First-principles data

crystal	symmetry	system	functional	remark	result	experiment
dibismuth triselenide	Cm	-	SevenNet-0+D3(BJ) (machine-learned potential)	-	arithmetic mean of the Voigt and Reuss shear moduli 14.16 GPa; Young's modulus E in the Hill approximation 38.28 GPa; elastic constant C$_{11}$ 63.82 GPa; elastic constant C$_{12}$ 36.02 GPa; elastic constant C$_{13}$ 31.93 GPa; elastic constant C$_{33}$ 60.01 GPa	Bi2Se3 (R-3m): Young's modulus 70 GPa (film, on c-plane sapphire, approximate, Berkovich nanoindentation)
YLu2ScO6	R3	P substituting for O (site 1 of 2), 1 in 24	DD-RSH-CAM	doubtful	calculated largest gap near E$_{F}$ 2.588 eV	-
PdAu$_{8}$Zn$_{6}$	R-3	-	r2SCAN	-	ΔH$_{f}$ -0.18 eV per atom	-
HfZrS$_{3}$Te	Pm	-	HSE06+D3	-	cell parameter a 9.053 Å; unit-cell parameter b 3.724 Å; c lattice constant 9.055 Å; crystallographic density D$_{x}$ 5.369 g cm⁻³; average nearest-neighbor distance ⟨d$_{NN}$⟩ 2.579 Å; angle β between the conventional lattice vectors a and c 90.41 °	-
UHg$_{2}$	P6/mmm	(10-10) facet, 13.2 Å film	HSE06	doubtful: it includes the strain energy of another functional's geometry	surface energy γ 0.91 J/m2	-
2H-niobium(IV) sulfide	-	Ni at the Nb position, 1 in 8	r2SCAN+D3(BJ)	-	cell parameter a 3.310 Å; c lattice constant 11.95 Å; average nearest-neighbor distance at the 6-coordinate dopant site 2.418 Å; atomic volume change ΔΩ/Ω$_{0}$ -1.359 %	-
NbRu2Al	Fm-3m	Bi substituting for Al, 1 in 8	PBEsol	-	average DOS within approximately ±0.4 eV of the Fermi level 0.529 states/eV per atom	-
Y$_{6}$Bi$_{5}$Te	C2/m	-	SevenNet-0 (machine-learned potential)	-	arithmetic mean of the Voigt and Reuss shear moduli 17.79 GPa; Young's modulus E in the Hill approximation 48.19 GPa; Poisson's ratio ν$_{H}$ in the Hill approximation 0.354; aggregate compressional wave velocity V$_{P}$ 3.245 km s⁻¹; transverse acoustic velocity v$_{T}$ in polycrystalline form 1.541 km s⁻¹; Θ$_{D}$ (elastic) 163.4 K	-